## F on O's site in amorphous InGaZnO4 (cooled at 270 K/ps), at an O site originally bonded to Ga at 1.87 Å, Zn at 2.03 Å, Zn at 2.05 Å, In at 2.26 Å
HSE06 (relaxed in HSE06) results
remark: a learned potential made the glass; not checked against measurements; one site in one model; may include the glass's own relaxation; includes a lasting rearrangement of the glass
Fermi level, counted upwards from the conduction band minimum, at which the ion takes two electrons and parts into a neutral O vacancy and a distant ion (charge +1): 0.58 eV